Relaxed structures from a DFT study of interstitial H near the interface of Al2O3 on Ge(001)

They can include metastable forms and reference structures, such as a clean host or a free molecule. Learned potentials proposed many of the starting structures, and made any amorphous part.

A periodic cell (Al104Ge192H9O180, net moment 1 μB), relaxed in HSE06:
485
Lattice="11.3521 11.3521 0 -11.3521 11.3521 0 0.9681 0.4424 29.8057" pbc="T T T"
O 8.541 8.736 0.079
O -2.825 8.751 0.072
Ge -6.336 10.562 0.432
Ge 5.004 10.56 0.432
Ge -9.293 13.305 0.519
Ge 2.057 13.305 0.517
Ge -6.967 15.578 0.485
Ge 4.387 15.593 0.475
Ge -0.758 4.874 0.738
Ge -3.874 12.772 0.689
Ge 7.458 12.78 0.664
Ge -0.762 16.235 0.733
Ge 1.072 6.547 0.809
Ge -3.885 7.455 0.808
Ge 1.072 17.909 0.804
Ge -3.882 18.805 0.834
Ge -1.478 9.709 0.861
Ge -1.467 21.064 0.859
Ge 0.309 3.042 1.93
Ge -8.011 11.651 1.893
Ge 3.336 11.653 1.896
Ge -5.376 14.29 1.917
Ge 5.97 14.297 1.911
Ge 0.297 14.393 1.917
Ge 3.074 17.109 1.948
Ge 3.076 5.751 1.952
Ge -5.514 8.801 1.98
Ge 5.837 8.807 1.985
Ge -2.508 5.856 2.091
Ge 0.244 8.482 2.064
Ge -2.505 17.205 2.105
Ge 0.249 19.839 2.072
Ge -2.575 11.418 2.187
Ge 8.779 11.433 2.163
Ge -9.596 10.128 3.225
Ge 1.749 10.122 3.219
Ge -6.886 7.266 3.326
Ge 4.466 7.264 3.328
Ge -1.066 1.56 3.379
Ge -4.02 4.418 3.357
Ge -1.068 12.91 3.379
Ge -4.021 15.766 3.365
Ge 1.762 4.324 3.467
Ge -4.018 10.014 3.539
Ge 7.338 10.029 3.53
Ge -6.725 12.952 3.488
Ge 4.625 12.957 3.484
Ge 1.756 15.675 3.451
Ge -1.17 7.242 3.609
Ge -1.167 18.597 3.614
Ge -2.554 2.987 4.771
Ge -5.419 5.865 4.774
Ge 5.931 5.862 4.779
Ge -8.268 8.691 4.766
Ge 3.079 8.689 4.763
Ge -10.991 11.494 4.779
Ge 0.357 11.488 4.773
Ge -2.555 14.333 4.774
Ge 0.311 5.763 4.867
Ge -5.374 11.497 4.907
Ge 5.978 11.504 4.903
Ge -8.188 14.31 4.903
Ge 3.156 14.315 4.891
Ge 0.313 17.112 4.863
Ge -2.583 8.661 4.966
Ge -2.585 20.02 4.962
Ge -1.141 4.373 6.245
Ge 1.694 7.254 6.238
Ge -6.834 10.067 6.239
Ge 4.514 10.068 6.229
Ge -1.14 15.721 6.24
Ge 4.555 15.791 6.242
Ge 1.697 18.603 6.233
Ge -1.101 21.467 6.247
Ge -4.009 7.216 6.293
Ge -1.104 10.115 6.25
Ge -9.617 12.886 6.28
Ge -3.936 12.927 6.269
Ge 1.731 12.882 6.261
Ge 7.416 12.933 6.264
Ge -6.792 15.788 6.255
Ge -4.011 18.568 6.29
Ge 0.281 2.971 7.666
Ge -2.55 5.799 7.668
Ge 3.129 5.842 7.667
Ge -5.414 8.668 7.676
Ge 0.271 8.658 7.672
Ge 5.928 8.666 7.668
Ge -8.21 11.469 7.695
Ge -2.518 11.517 7.694
Ge 3.133 11.472 7.678
Ge 8.836 11.52 7.684
Ge 0.279 14.307 7.652
Ge -5.377 14.352 7.674
Ge 5.968 14.359 7.66
Ge -2.551 17.143 7.663
Ge 3.132 17.195 7.662
Ge 0.273 20.006 7.665
Ge -1.118 1.58 9.11
Ge -3.961 4.401 9.082
Ge 1.702 4.408 9.084
Ge -1.151 7.23 9.105
Ge -6.817 7.258 9.089
Ge 4.53 7.258 9.092
Ge -3.973 10.086 9.091
Ge 1.695 10.078 9.071
Ge 7.377 10.081 9.069
Ge -6.793 12.912 9.102
Ge -1.116 12.931 9.116
Ge 4.551 12.913 9.078
Ge -3.946 15.743 9.096
Ge 1.706 15.739 9.057
Ge -1.149 18.574 9.092
Ge 1.698 21.414 9.073
Ge 3.092 2.952 10.516
Ge 0.295 5.826 10.537
Ge 5.983 5.838 10.46
Ge 8.769 8.646 10.508
Ge -2.576 8.653 10.531
Ge 3.091 8.669 10.485
Ge -5.351 11.525 10.549
Ge 0.312 11.507 10.497
Ge 5.99 11.522 10.511
Ge 11.671 11.506 10.483
Ge -2.549 14.328 10.537
Ge 3.095 14.298 10.504
Ge 8.788 14.341 10.506
Ge 0.295 17.143 10.5
Ge 5.981 17.196 10.467
Ge 3.102 20.009 10.491
Ge 4.567 4.407 11.819
Ge 10.218 10.113 11.838
Ge 4.564 15.751 11.818
Ge -1.123 4.359 11.925
Ge -6.861 10.104 11.882
Ge -1.135 10.125 11.877
Ge 4.513 10.09 11.862
Ge -1.096 15.71 11.945
Ge 1.711 18.578 11.908
Ge 1.677 1.53 11.998
Ge -4.016 7.234 11.966
Ge 7.346 7.223 11.955
Ge 1.694 7.303 11.954
Ge -3.92 12.931 12.016
Ge 1.688 12.885 11.995
Ge 7.413 12.929 11.96
Ge 3.162 5.806 13.225
Ge 0.274 20.061 13.238
Ge -2.522 5.797 13.324
Ge -5.502 8.694 13.318
Ge 5.85 8.667 13.309
Ge 8.918 11.527 13.338
Ge -5.421 14.405 13.318
Ge 5.946 14.403 13.303
Ge -2.525 17.135 13.33
Ge 3.173 17.123 13.257
Ge 0.155 2.866 13.429
Ge 0.26 8.786 13.35
Ge 3.137 11.435 13.385
Ge -8.217 11.463 13.417
Ge -2.419 11.511 13.415
Ge 0.208 14.232 13.458
Ge 1.711 4.375 14.542
Ge 7.341 10.141 14.555
Ge -4.055 10.158 14.625
Ge -1.136 18.684 14.643
Ge -1.201 7.359 14.689
Ge 4.641 12.862 14.704
Ge 1.795 15.673 14.657
Ge 4.471 7.198 14.763
Ge -6.781 12.953 14.758
Ge -3.898 15.693 14.793
Ge 7.479 15.668 14.78
Ge 4.483 18.547 14.758
Ge 1.624 21.389 14.801
Ge 1.65 10.152 14.914
Ge 10.083 12.916 15.094
Ge -1.218 12.965 15.127
Ge 0.389 5.939 15.814
Ge 0.406 17.26 15.836
Ge 3.167 3.148 16.036
Ge -5.075 6.049 15.993
Ge 6.332 6.148 15.978
Ge -2.848 8.623 16.032
Ge 8.607 8.661 15.962
Ge -4.953 11.947 15.983
Ge 6.427 11.855 15.968
Ge 3.104 14.141 16.113
Ge 2.784 8.354 16.161
Ge 2.778 19.688 16.152
Ge -10.791 11.61 16.405
Ge -3.348 13.848 16.39
Ge 7.918 13.813 16.407
O 7.548 7.353 16.574
Ge 0.587 11.774 16.578
O -3.898 7.252 16.664
O 4.108 4.401 16.794
O 1.488 7.083 16.821
O 1.48 18.422 16.849
H -0.293 5.236 17.008
H -0.339 16.588 17.007
O 1.782 13.242 17.093
O 2.168 2.411 17.304
H 5.894 11.435 17.323
O -2.267 9.504 17.39
O 9.116 9.543 17.407
H -5.421 11.541 17.369
O 6.385 14.492 17.387
O -7.825 9.133 17.479
O 3.606 9.102 17.474
O -4.867 14.58 17.538
H 10.42 10.12 17.619
O 3.598 14.873 17.654
O 5.789 17.195 17.72
O 6.024 5.948 17.756
O 0 21.865 17.874
O -2.569 13.695 18.02
O 0.399 10.948 18.08
O 8.684 13.651 18.098
Al -6.096 15.729 18.101
O -4.899 9.142 18.18
O 6.511 9.161 18.247
Al 5.249 15.577 18.404
Al -4.763 7.353 18.543
Al 1.015 6.704 18.587
Al 6.629 7.386 18.628
Al 1.866 14.473 18.591
Al 1 18.041 18.606
Al 1.635 3.236 18.706
Al -6.589 9.174 18.672
Al 4.794 9.17 18.695
O 1.831 5.084 18.757
O 1.715 16.404 18.803
Al -2.992 9.348 18.997
Al 8.351 9.351 19.033
Al -4.259 13.739 19.012
Al 7.021 13.745 18.992
O 0.098 14.367 19.003
O -0.067 3.117 19.093
O 1.276 8.261 19.227
O -5.542 12.617 19.248
O 5.785 12.576 19.189
O -0.594 6.161 19.341
O -0.6 17.511 19.342
O 1.31 19.57 19.295
O -3.213 7.558 19.382
Al 0.375 9.74 19.391
O -3.177 18.919 19.412
Al 0.366 20.983 19.48
O -6.311 7.68 19.568
O 5.073 7.68 19.593
Al -1.443 13.515 19.554
Al 9.77 13.585 19.617
O 4.534 4.607 19.683
O 6.579 15.278 19.743
O -1.268 9.131 19.823
O 4.363 16.131 19.829
O -6.906 10.396 19.907
O 4.476 10.37 19.945
O -1.283 20.457 19.872
O -3.652 10.573 20.092
O 7.724 10.636 20.073
O -4.385 15.13 20.127
Al -0.172 15.872 20.051
O 2.51 3.029 20.228
Al -0.277 4.598 20.187
Al -5.312 11.263 20.223
Al 6.036 11.271 20.218
O -3.122 13.067 20.225
O 2.518 14.341 20.243
Al 2.852 4.885 20.275
Al -1.558 7.421 20.322
Al 2.71 16.252 20.346
O 8.055 13.226 20.397
Al -1.563 18.72 20.364
O -1.014 11.986 20.59
O 10.231 12.051 20.566
O 1.346 22.058 20.628
O 1.399 10.646 20.707
O -1.594 15.032 20.662
O -1.676 3.74 20.802
O 3.043 6.491 21.076
Al 3.126 10.448 21.108
Al -8.248 10.481 21.073
Al -5.676 15.728 21.145
Al 5.606 15.78 21.146
O 2.962 17.89 21.123
O 1.09 4.948 21.236
Al 4.58 7.493 21.297
Al -2.75 11.645 21.33
O 1.058 16.289 21.273
Al 4.519 18.838 21.26
Al 8.49 11.639 21.41
Al -3.139 14.526 21.409
O 5.664 6.08 21.648
Al 11.599 11.791 21.645
O -0.166 7.322 21.707
Al 0.327 11.748 21.674
Al 8.323 14.428 21.689
O 5.662 17.484 21.683
O -0.199 18.687 21.736
O -2.57 6.981 21.816
O -2.58 18.271 21.843
Al 2.71 2.401 21.882
Al 1.443 6.572 21.889
Al 2.747 13.726 21.892
Al 1.388 17.925 21.934
O -7.852 8.995 21.994
O 3.525 8.95 22.014
O -5.143 11.47 22.001
O 6.294 11.506 21.988
O -7.932 12.004 22.013
O 3.481 11.981 22.021
O 6.25 8.423 22.145
O -5.118 8.509 22.121
O 4.556 14.647 22.073
O -6.84 14.711 22.053
O 0.952 1.893 22.303
Al 7.078 6.863 22.327
Al -4.278 6.985 22.281
O 1.006 13.209 22.342
O 7.198 15.558 22.359
O -2.702 13.078 22.492
O -4.059 15.622 22.472
O 8.781 12.983 22.621
O -2.841 10.346 22.682
O 8.492 10.288 22.699
Al -1.298 7.101 23.048
Al 6.766 9.79 23.141
Al -4.597 9.883 23.094
Al -6.478 11.924 23.072
Al 4.936 11.928 23.065
Al -1.321 18.41 23.082
O -0.074 22.212 23.135
O -0.057 10.867 23.174
O 2.56 3.229 23.508
O 2.584 14.579 23.52
O 1.735 6.663 23.556
O 1.679 18.019 23.598
Al 3.851 9.043 23.775
Al -7.504 9.052 23.754
O 5.123 10.343 23.848
Al -7.07 14.822 23.813
Al 4.303 14.791 23.826
O -3.965 6.436 23.949
O -6.26 10.363 23.892
Al 9.769 10.217 23.978
Al -1.588 10.254 23.979
O -3.975 17.778 24.018
Al 0.882 2.681 24.051
Al 0.899 14.017 24.06
Al 7.094 15.945 24.114
O -0.963 5.782 24.22
O -1.335 8.453 24.167
Al -2.528 13.198 24.19
Al -4.242 15.911 24.186
O -1.347 19.777 24.187
O -6.532 13.184 24.288
O 4.847 13.156 24.315
Al 8.864 13.171 24.337
O -0.988 17.106 24.265
O -1.057 2.884 24.418
O 4.431 7.579 24.403
O -1.07 14.211 24.409
O 4.412 18.928 24.378
O 5.292 16.114 24.545
O -8.773 10.001 24.63
O 2.597 10.006 24.649
Al 1.054 10.901 24.584
O -3.994 14.084 24.646
O 7.37 14.118 24.557
O -6.067 16.113 24.56
Al 1.044 22.245 24.553
Al 0.785 5.918 24.707
Al 0.756 17.244 24.746
O -4.218 9.12 24.824
O 7.132 9.095 24.866
O 1.303 1.215 25.036
O 9.037 11.532 24.995
O -2.325 11.599 24.966
O 1.322 12.571 25.075
O 0.859 4.233 25.173
O 0.861 15.557 25.192
Al -1.408 4.395 25.382
Al -3.723 7.472 25.364
Al 7.639 7.453 25.415
Al -1.432 15.697 25.398
Al 4.884 17.687 25.443
Al 4.903 6.331 25.46
O -0.141 10.055 25.587
O -0.143 21.403 25.572
O -3.19 4.704 25.666
O -3.2 16.034 25.734
Al -0.636 8.244 25.931
Al -0.636 19.589 25.946
Al -6.181 12.823 26.035
O 0.678 6.977 26.121
Al 5.187 12.8 26.062
O 0.664 18.32 26.148
O -4.78 11.732 26.161
O 6.589 11.706 26.18
Al -4.938 9.981 26.254
Al 6.422 9.955 26.297
Al 7.316 14.579 26.311
O -2.315 7.637 26.393
Al -8.105 10.141 26.35
Al 3.248 10.136 26.377
O -7.639 11.93 26.433
Al -4.055 14.557 26.389
O -2.304 18.977 26.433
O -5.023 6.881 26.462
O 6.331 6.882 26.503
O 3.727 11.922 26.467
O 2.747 3.089 26.652
O 3.768 5.866 26.734
Al 8.405 11.643 26.722
Al -2.955 11.685 26.706
Al -9.238 12.783 26.737
O 2.763 14.442 26.684
O 3.757 17.226 26.729
Al 2.127 12.783 26.778
O 8.55 13.472 26.82
O -5.722 14.319 26.837
O 5.692 14.294 26.826
Al 0.909 3.829 26.949
O -6.475 9.604 26.947
O -0.902 4.047 27.04
O 2.765 8.493 26.968
O 4.877 9.595 26.971
O -2.878 13.475 27.026
Al 0.901 15.166 26.968
O 2.759 19.857 26.957
O -0.908 15.363 27.052
O -9.663 10.966 27.21
O 1.696 10.953 27.225
Al 2.147 6.82 27.268
O 7.918 9.945 27.339
O -3.438 9.967 27.301
Al 2.138 18.187 27.269
Al -0.089 10.554 27.431
Al -0.089 21.915 27.429
O 0.574 2.153 27.464
O 0.59 13.501 27.513
Al 3.459 4.329 27.61
O -0.649 8.889 27.647
O -1.361 11.727 27.551
O 9.979 11.726 27.584
Al 3.428 15.71 27.633
Al 10.138 13.616 27.74
O -0.638 20.253 27.651
Al -1.213 13.599 27.788
O 1.771 5.076 27.861
Al -2.382 8.667 27.922
O 1.752 16.439 27.867
Al 8.989 8.654 27.959
Al -4.968 6.828 28.27
Al 6.387 6.822 28.305
Al 3.872 8.601 28.444
Al 3.878 19.971 28.422
O -3.362 7.471 28.889
H -5.8 10.517 28.881
H 5.532 10.51 28.886
O -5.114 16.541 28.896
O 6.228 16.552 28.877
O -3.357 18.813 28.918
O 2.538 7.315 28.973
Al -9.219 11.04 28.978
Al 2.128 11.027 28.993
O -8.769 12.716 28.992
O 2.605 12.697 28.996
O 2.539 18.682 28.968
O -6.112 7.793 29.059
O 5.238 7.786 29.09
H -0.369 5.028 29.171
H -0.385 16.401 29.169
O 0.412 10.779 29.294
O 0.421 22.132 29.291
O 3.952 3.76 29.369
O -8.054 9.928 29.439
O 9.548 13.951 29.379
O 3.946 15.123 29.371
O 3.287 9.91 29.458
O -1.709 13.917 29.465
O -4.054 12.103 29.705
O 7.282 12.103 29.686

A periodic cell (Al104Ge192H9O180, charge -1), relaxed in HSE06:
485
Lattice="11.3521 11.3521 0 -11.3521 11.3521 0 0.9681 0.4424 29.8057" pbc="T T T"
O -2.823 8.757 0.079
O 8.535 8.76 0.077
Ge -6.336 10.564 0.439
Ge 5.018 10.565 0.439
Ge -9.285 13.312 0.517
Ge 2.065 13.309 0.519
Ge -6.96 15.588 0.476
Ge 4.391 15.591 0.478
Ge -0.756 4.876 0.735
Ge -3.873 12.773 0.695
Ge 7.484 12.778 0.685
Ge -0.757 16.234 0.735
Ge 1.074 6.549 0.804
Ge -3.882 7.46 0.82
Ge 7.475 7.466 0.822
Ge 1.075 17.91 0.808
Ge -1.472 9.714 0.864
Ge -1.466 21.076 0.859
Ge 0.31 3.042 1.925
Ge 3.079 5.754 1.947
Ge -8.008 11.657 1.898
Ge 3.343 11.655 1.897
Ge -5.375 14.296 1.916
Ge 5.981 14.298 1.91
Ge 0.305 14.394 1.918
Ge 3.079 17.109 1.948
Ge -5.511 8.805 1.989
Ge 5.842 8.807 1.99
Ge -2.503 5.858 2.093
Ge 0.251 8.483 2.063
Ge -2.504 17.211 2.096
Ge 0.251 19.844 2.067
Ge -2.571 11.419 2.19
Ge 8.784 11.427 2.189
Ge -9.593 10.129 3.226
Ge 1.756 10.122 3.217
Ge -6.882 7.265 3.329
Ge 4.469 7.263 3.328
Ge -1.058 1.561 3.386
Ge -4.014 4.418 3.36
Ge -1.061 12.909 3.378
Ge -4.016 15.769 3.362
Ge 1.765 4.324 3.461
Ge -4.012 10.016 3.543
Ge 7.341 10.02 3.542
Ge -6.719 12.956 3.491
Ge 4.635 12.957 3.483
Ge 1.762 15.675 3.453
Ge -1.162 7.243 3.609
Ge -1.164 18.598 3.61
Ge -2.548 2.987 4.774
Ge -5.413 5.864 4.776
Ge 5.934 5.861 4.778
Ge -8.263 8.69 4.767
Ge 3.083 8.689 4.762
Ge -10.984 11.493 4.784
Ge 0.363 11.486 4.772
Ge -2.548 14.332 4.771
Ge 0.317 5.762 4.867
Ge -5.367 11.5 4.91
Ge 5.981 11.503 4.906
Ge -8.187 14.312 4.901
Ge 3.165 14.314 4.891
Ge 0.317 17.112 4.861
Ge -2.575 8.66 4.966
Ge -2.58 20.012 4.969
Ge -1.135 4.373 6.246
Ge 1.7 7.253 6.239
Ge -6.826 10.065 6.238
Ge 4.517 10.066 6.23
Ge -1.131 15.715 6.238
Ge 4.562 15.789 6.244
Ge 1.703 18.6 6.233
Ge -1.096 21.464 6.249
Ge -4 7.214 6.291
Ge -1.097 10.113 6.251
Ge -9.61 12.886 6.282
Ge -3.927 12.928 6.272
Ge 1.739 12.879 6.257
Ge 7.422 12.931 6.266
Ge -6.792 15.788 6.255
Ge -4.007 18.562 6.293
Ge 0.286 2.969 7.667
Ge -2.545 5.797 7.669
Ge 3.132 5.843 7.672
Ge -5.405 8.664 7.674
Ge 0.275 8.655 7.675
Ge 5.931 8.665 7.667
Ge -8.203 11.466 7.692
Ge -2.51 11.512 7.698
Ge 3.137 11.471 7.678
Ge 8.841 11.517 7.686
Ge 0.292 14.301 7.651
Ge -5.374 14.352 7.67
Ge 5.975 14.357 7.662
Ge -2.547 17.132 7.658
Ge 3.139 17.191 7.665
Ge 0.279 20.002 7.665
Ge -1.112 1.577 9.111
Ge -3.954 4.399 9.085
Ge 1.704 4.406 9.087
Ge -1.145 7.225 9.108
Ge -6.806 7.253 9.089
Ge 4.535 7.259 9.095
Ge -3.967 10.077 9.095
Ge 1.699 10.077 9.072
Ge 7.382 10.077 9.07
Ge -6.784 12.909 9.096
Ge -1.103 12.927 9.117
Ge 4.558 12.907 9.078
Ge -3.948 15.742 9.094
Ge 1.718 15.729 9.062
Ge -1.143 18.559 9.081
Ge 1.707 21.411 9.068
Ge 3.104 2.95 10.507
Ge 0.293 5.818 10.545
Ge 5.99 5.845 10.466
Ge -2.575 8.64 10.539
Ge 8.775 8.627 10.492
Ge 3.096 8.672 10.486
Ge -5.351 11.516 10.546
Ge 0.322 11.502 10.508
Ge 5.997 11.523 10.513
Ge 11.68 11.501 10.477
Ge -2.55 14.321 10.522
Ge 3.112 14.292 10.515
Ge 8.796 14.34 10.509
Ge 0.301 17.132 10.493
Ge 5.989 17.191 10.474
Ge 3.114 20.008 10.484
Ge 4.573 4.408 11.816
Ge 10.235 10.077 11.807
Ge 4.589 15.736 11.837
Ge -1.127 4.356 11.943
Ge 1.697 7.302 11.948
Ge -6.863 10.107 11.889
Ge -1.135 10.118 11.879
Ge 4.522 10.09 11.864
Ge -1.113 15.709 11.928
Ge 1.723 18.569 11.888
Ge 1.703 1.522 11.984
Ge -4.006 7.216 11.984
Ge 7.354 7.227 11.967
Ge -3.914 12.921 12.001
Ge 1.703 12.879 12.009
Ge 7.423 12.927 11.962
Ge 3.171 5.815 13.218
Ge 3.179 17.117 13.246
Ge 0.318 20.059 13.216
Ge -5.508 8.681 13.312
Ge 5.863 8.686 13.323
Ge 0.255 8.773 13.348
Ge 8.922 11.487 13.287
Ge -5.404 14.399 13.299
Ge 5.973 14.399 13.341
Ge -2.516 17.134 13.341
Ge 0.187 2.856 13.409
Ge -2.552 5.752 13.368
Ge -8.231 11.445 13.434
Ge 3.166 11.433 13.409
Ge -2.434 11.494 13.415
Ge 0.174 14.219 13.432
Ge 1.72 4.385 14.535
Ge -4.07 10.143 14.635
Ge 7.34 10.177 14.573
Ge 1.74 15.684 14.606
Ge -1.11 18.703 14.614
Ge -1.211 7.343 14.684
Ge -6.775 12.965 14.733
Ge 4.48 7.204 14.763
Ge 4.669 12.864 14.75
Ge -3.909 15.693 14.793
Ge 4.491 18.53 14.757
Ge 1.545 21.436 14.824
Ge 1.647 10.14 14.904
Ge 7.517 15.581 14.89
Ge 10.373 12.611 14.982
Ge -1.24 12.95 15.119
Ge 0.388 5.937 15.813
Ge 0.394 17.272 15.843
Ge 8.629 8.672 15.928
Ge 3.255 3.237 16.006
Ge -5.058 6.021 15.996
Ge 6.338 6.158 15.976
Ge -2.854 8.603 16.038
Ge -4.967 11.949 15.98
Ge 6.544 11.971 15.992
Ge 2.996 14.116 16.034
Ge 2.756 19.702 16.127
Ge 2.778 8.348 16.153
Ge 8.441 13.622 16.175
Ge -3.361 13.847 16.392
O -3.729 18.661 16.446
Ge 0.553 11.741 16.561
O 4.221 4.525 16.688
O -3.89 7.225 16.685
Ge -10.53 11.643 16.691
O 1.476 7.089 16.822
O 1.47 18.411 16.872
H -0.283 5.218 17.004
H -0.357 16.575 16.995
O 1.729 13.21 17.067
O 2.385 2.537 17.354
O -2.279 9.494 17.392
O 9.11 9.495 17.413
H -5.448 11.545 17.362
H 6.105 11.558 17.388
O -7.853 9.126 17.476
O 3.587 9.103 17.469
O -4.883 14.58 17.549
O 6.192 14.634 17.512
O 3.407 14.951 17.556
H -0.878 21.366 17.641
O 5.666 17.269 17.691
O 6.074 5.973 17.771
O 0.038 21.718 17.935
O -2.584 13.692 18.025
O 8.738 13.75 17.958
O 0.371 10.931 18.073
Al -6.085 15.766 18.084
O -4.924 9.142 18.168
O 6.488 9.089 18.231
Al 4.986 15.64 18.202
Al -4.792 7.362 18.542
Al 1.013 6.713 18.594
Al 1.822 14.471 18.575
Al 1.004 18.02 18.63
Al 1.687 3.272 18.714
Al 6.572 7.362 18.743
Al -6.614 9.171 18.665
Al 4.774 9.167 18.691
O 1.863 5.12 18.766
O 1.73 16.401 18.845
Al 6.986 13.801 18.874
Al -2.997 9.338 19
Al 8.344 9.301 19.028
Al -4.274 13.742 19.02
O 0.077 14.366 19.006
O -0.017 3.113 19.057
O 1.279 8.265 19.241
O 5.785 12.584 19.177
O -0.598 6.166 19.332
O -5.552 12.616 19.259
O -3.237 7.555 19.386
Al 0.363 9.734 19.394
O -0.603 17.48 19.356
O -3.2 18.877 19.442
O 1.335 19.505 19.395
Al 0.37 20.915 19.54
O -6.329 7.689 19.579
O 5.015 7.688 19.63
Al -1.462 13.512 19.558
Al 9.805 13.572 19.551
O 4.542 4.63 19.671
O -1.279 9.119 19.825
O 4.45 16.034 19.8
O -6.911 10.39 19.909
O 4.461 10.381 19.925
O -1.294 20.406 19.899
O -3.659 10.565 20.09
O 7.695 10.564 20.078
O -4.381 15.135 20.135
O 6.873 15.121 20.103
Al -0.163 15.857 20.082
Al -0.3 4.584 20.163
Al -5.319 11.254 20.22
Al 6.036 11.281 20.204
O -3.137 13.066 20.234
O 8.15 13.083 20.158
O 2.524 14.313 20.215
O 2.527 3.059 20.253
Al 2.861 4.904 20.292
Al -1.573 7.409 20.328
Al 2.764 16.203 20.358
Al -1.571 18.68 20.38
O -1.031 11.979 20.59
O 10.297 12.03 20.553
O -1.709 3.716 20.701
O 1.386 10.65 20.703
O -1.593 15.02 20.684
O 1.365 22.018 20.657
O 3.039 6.485 21.131
Al -8.237 10.469 21.086
Al 3.119 10.459 21.096
Al -5.673 15.738 21.146
O 3.009 17.828 21.142
O 1.06 4.951 21.224
Al 5.642 15.765 21.182
Al 4.563 7.505 21.343
Al -2.766 11.639 21.336
Al 8.552 11.658 21.305
O 1.086 16.246 21.295
Al 4.534 18.84 21.276
Al -3.144 14.522 21.42
Al 8.09 14.509 21.375
O 5.674 6.093 21.644
Al 11.638 11.779 21.644
O -0.184 7.322 21.716
Al 0.312 11.746 21.673
O 5.659 17.477 21.668
O -0.191 18.639 21.745
O -2.583 6.969 21.825
Al 2.721 2.408 21.89
Al 1.415 6.558 21.902
Al 2.718 13.73 21.893
Al 1.412 17.892 21.93
O -2.583 18.273 21.868
O -7.85 8.979 22.003
O 3.518 8.972 22.023
O -5.143 11.457 22.001
O 6.222 11.467 21.983
O -7.923 12.004 22.015
O 3.445 11.989 22.027
O -5.123 8.481 22.144
O -6.832 14.724 22.059
O 4.499 14.698 22.075
O 6.237 8.437 22.154
O 0.971 1.888 22.305
Al -4.284 6.942 22.308
Al 7.074 6.885 22.342
O 0.977 13.216 22.335
O -2.712 13.07 22.5
O 8.59 13.079 22.456
O -4.059 15.622 22.483
O 7.209 15.604 22.458
O -2.851 10.339 22.687
O 8.499 10.34 22.666
Al -1.316 7.092 23.059
Al 6.757 9.849 23.093
Al -4.603 9.867 23.101
O 11.278 10.874 23.138
Al -6.473 11.922 23.074
Al 4.896 11.926 23.073
Al -1.314 18.419 23.093
O -0.069 10.864 23.174
O 2.561 3.236 23.515
O 2.555 14.575 23.529
O 1.704 6.653 23.569
O 1.691 18.01 23.598
Al -7.511 9.051 23.763
Al 3.847 9.057 23.782
Al -7.068 14.828 23.818
Al 4.274 14.816 23.831
O -6.265 10.361 23.895
O 5.107 10.356 23.881
Al 0.871 2.679 24.04
O -3.979 6.448 23.991
Al -1.599 10.25 23.983
Al 9.75 10.252 23.965
O -3.991 17.788 24.029
Al 0.875 14.02 24.06
O -0.987 5.778 24.24
O -1.346 8.45 24.176
Al -2.536 13.2 24.197
Al 8.806 13.21 24.155
Al -4.241 15.919 24.195
Al 7.093 15.938 24.169
O -1.35 19.803 24.176
O -6.529 13.188 24.288
O 4.826 13.178 24.3
O -0.991 17.123 24.282
O -1.085 2.871 24.368
O 4.419 7.574 24.382
O -1.08 14.217 24.413
O 4.407 18.937 24.4
O -8.781 10.005 24.635
Al 1.042 10.899 24.582
O 7.354 14.1 24.629
O -6.067 16.118 24.567
O 5.273 16.122 24.568
Al 1.037 22.254 24.557
Al 0.756 5.91 24.721
O 2.584 10.009 24.652
O -3.999 14.086 24.656
O -4.221 9.135 24.841
O 7.14 9.132 24.838
Al 0.757 17.253 24.751
O 9.02 11.614 24.94
O 1.298 1.223 25.041
O -2.329 11.601 24.972
O 1.301 12.571 25.072
O 0.834 4.219 25.172
O 0.84 15.565 25.199
Al -1.428 4.361 25.371
Al -3.727 7.488 25.385
Al 7.628 7.492 25.402
Al -1.426 15.706 25.407
Al 4.902 6.341 25.454
Al 4.889 17.695 25.456
O -0.149 10.055 25.592
O -0.155 21.419 25.571
O -3.198 4.697 25.707
O -3.198 16.035 25.741
Al -0.643 8.245 25.94
Al -0.641 19.605 25.939
Al -6.182 12.83 26.037
Al 5.172 12.829 26.046
O 0.67 6.978 26.131
O -4.782 11.74 26.171
O 6.574 11.74 26.161
O 0.665 18.334 26.15
Al -4.941 9.99 26.27
Al 6.417 9.992 26.266
O -2.319 7.65 26.412
Al -8.107 10.145 26.354
Al 3.25 10.146 26.373
O -7.64 11.935 26.429
Al -4.055 14.562 26.396
Al 7.3 14.573 26.368
O -2.313 19.004 26.421
O -5.027 6.9 26.484
O 6.325 6.908 26.495
O 3.718 11.934 26.453
O 2.749 3.093 26.642
O 3.769 5.873 26.731
Al -2.956 11.69 26.713
Al 8.398 11.701 26.688
Al -9.239 12.789 26.736
O 2.75 14.444 26.669
O 3.763 17.231 26.74
Al 2.117 12.785 26.764
O -5.724 14.326 26.843
O 5.64 14.328 26.835
Al 0.902 3.823 26.949
O -0.912 4.019 27.031
O 2.772 8.498 26.96
O -6.478 9.616 26.965
O 4.883 9.61 26.962
O -2.88 13.48 27.036
O 8.473 13.49 27.011
Al 0.904 15.17 26.974
O 2.763 19.858 26.961
O -0.909 15.366 27.065
O -9.661 10.968 27.211
O 1.695 10.958 27.225
Al 2.147 6.825 27.263
O -3.441 9.977 27.317
O 7.92 9.985 27.307
Al 2.144 18.185 27.273
Al -0.089 10.559 27.433
Al -0.089 21.926 27.419
O 0.587 2.156 27.489
O 9.99 11.744 27.533
O 0.589 13.502 27.515
Al 3.458 4.334 27.602
O -1.361 11.732 27.556
Al 3.453 15.696 27.617
O -0.644 20.266 27.649
O -0.647 8.895 27.657
Al -1.213 13.603 27.794
Al 10.136 13.614 27.771
O 1.768 5.078 27.85
Al -2.381 8.679 27.937
Al 8.977 8.69 27.941
O 1.766 16.435 27.868
Al -4.971 6.84 28.286
Al 6.388 6.839 28.296
Al 3.874 8.609 28.436
Al 3.874 19.977 28.431
O -3.364 7.482 28.902
O 7.991 7.492 28.904
H -5.805 10.518 28.89
H 5.551 10.515 28.89
O -5.101 16.557 28.894
O 6.238 16.56 28.888
O 2.534 7.323 28.967
Al -9.224 11.048 28.979
Al 2.13 11.036 28.991
O -8.749 12.716 28.992
O 2.608 12.704 28.998
O 2.534 18.688 28.972
O -6.119 7.8 29.077
O 5.234 7.791 29.088
H -0.366 5.036 29.167
H -0.374 16.399 29.168
O 0.416 10.787 29.297
O 0.412 22.154 29.288
O 3.956 3.77 29.363
O -8.067 9.93 29.449
O 3.955 15.12 29.371
O 3.291 9.918 29.451
O -1.706 13.918 29.473
O 9.643 13.921 29.453
O -4.052 12.103 29.71
O 7.303 12.103 29.712
